monoclinic Mg₂HfTiN₄ (P2/m), +1.5% uniaxial deformation along [001], cell otherwise fixed / HSE06 hybrid DFT / computed band gap 1.7 eV
rhombohedral GeSn₉ (R3m), (0001) plane strained biaxially by +3%, remaining dimensions unchanged / r2SCAN meta-GGA / computed band gap 0.0 eV